Simulation summary

Compound, Space group, Functional, Formation energy per atom [eV atom⁻¹]
PuBr2Cl3, No. 8, r²SCAN+rVV10, -1.50